{"compound": "RhAl3", "space_group": "P-6m2", "method": "DFT-PBE", "density of states within about 0.2 eV of the Fermi level [states/eV per atom]": 0.485}
{"compound": "WAs2", "space_group": "C2/m", "system": "(100) slab, 12.0 Å film", "method": "DFT (r2SCAN)", "density of states within about 0.2 eV of the Fermi level [states/eV per atom]": 0.541}
{"compound": "Mg", "space_group": "R-3m", "system": "(0001) slab, 5.2 Å film", "method": "DFT-PBEsol", "remark": "doubtful", "density of states within about 0.2 eV of the Fermi level [states/eV per atom]": 0.568}
{"compound": "PdSe2", "space_group": "Pa-3", "system": "(100) slab, 9.3 Å film", "method": "DFT (LDA)", "density of states within about 0.2 eV of the Fermi level [states/eV per atom]": 0.413}
{"compound": "TiTaC", "space_group": "P3m1", "system": "(11-20) surface, 9.2 Å film", "method": "DFT (r2SCAN)", "density of states within about 0.2 eV of the Fermi level [states/eV per atom]": 0.693}
{"compound": "HfTeS2", "space_group": "P21/m", "method": "DFT-PBE", "density of states within about 0.2 eV of the Fermi level [states/eV per atom]": 0.067}
{"compound": "Li5Mg", "space_group": "P-6m2", "system": "(11-20) slab, 7.7 Å film", "method": "DFT-PBEsol", "density of states within about 0.2 eV of the Fermi level [states/eV per atom]": 0.471}
{"compound": "ordered Zr0.2Ti0.8N", "space_group": "Immm", "method": "DFT (r2SCAN)", "density of states within about 0.2 eV of the Fermi level [states/eV per atom]": 0.403}
{"compound": "B2 NiMn", "space_group": "Pm-3m", "system": "(110) slab, 6.1 Å film", "method": "DFT-PBE", "density of states within about 0.2 eV of the Fermi level [states/eV per atom]": 0.772, "spin polarisation near the Fermi level [%]": -13.47, "largest spin moment on one atom [μB]": 3.563}
{"compound": "PtCu3", "space_group": "C2/m", "method": "r2SCAN+rVV10", "density of states within about 0.2 eV of the Fermi level [states/eV per atom]": 0.338, "mean Fermi velocity [10⁵ m/s]": 7.164}
{"compound": "PdTaNbSe6", "space_group": "Cm", "method": "DFT-PBE", "density of states within about 0.2 eV of the Fermi level [states/eV per atom]": 0.185}
{"compound": "Au2InGa2", "space_group": "P63/mmc", "method": "DFT (r2SCAN)", "density of states within about 0.2 eV of the Fermi level [states/eV per atom]": 0.342}
{"compound": "CuSnO2", "space_group": "P4mm", "system": "sheet, 1 layer", "method": "PBEsol+D3", "density of states within about 0.2 eV of the Fermi level [states/eV per atom]": 0.259}
{"compound": "delta-HfN", "method": "BLYP", "density of states within about 0.2 eV of the Fermi level [states/eV per atom]": 0.295, "mean Fermi velocity [10⁵ m/s]": 11.23}
{"compound": "BaFe2S3", "space_group": "Cmcm", "system": "(110) surface, 6.8 Å film", "method": "DFT (r2SCAN)", "remark": "doubtful", "density of states within about 0.2 eV of the Fermi level [states/eV per atom]": 0.571}
{"compound": "ordered Al0.5Ga0.5P", "space_group": "Pmmn", "method": "DFT (LDA)", "density of states within about 0.2 eV of the Fermi level [states/eV per atom]": 0.444}
{"compound": "LiCrRu2", "space_group": "Fm-3m", "system": "(110) slab, 6.2 Å film", "method": "DFT (LDA)", "remark": "doubtful", "density of states within about 0.2 eV of the Fermi level [states/eV per atom]": 1.137}
{"compound": "CaFe2PAs", "space_group": "I4mm", "system": "(100) surface, 7.7 Å film", "method": "DFT (LDA)", "remark": "doubtful", "density of states within about 0.2 eV of the Fermi level [states/eV per atom]": 0.881}
{"compound": "Y2AlSi2", "space_group": "Immm", "system": "(100) slab, 12.2 Å film", "method": "DFT-PBE", "density of states within about 0.2 eV of the Fermi level [states/eV per atom]": 0.603}
{"compound": "LuThAl6", "space_group": "P-6m2", "system": "(11-20) surface, 15.7 Å film", "method": "DFT (r2SCAN)", "density of states within about 0.2 eV of the Fermi level [states/eV per atom]": 0.414}
{"compound": "Hf2ZrCN2", "space_group": "P-3m1", "method": "DFT (r2SCAN)", "density of states within about 0.2 eV of the Fermi level [states/eV per atom]": 0.264}
{"compound": "face-centered cubic Ag", "system": "(001) slab, 12.4 Å film", "method": "DFT-PBE", "density of states within about 0.2 eV of the Fermi level [states/eV per atom]": 0.275}
{"compound": "ordered Ge0.75Sn0.25", "space_group": "P3m1", "method": "WC", "density of states within about 0.2 eV of the Fermi level [states/eV per atom]": 0.070}
{"compound": "WVO4", "space_group": "Cmmm", "system": "(100) slab, 10.0 Å film", "method": "DFT-PBE", "density of states within about 0.2 eV of the Fermi level [states/eV per atom]": 0.420, "spin polarisation near the Fermi level [%]": 58.10}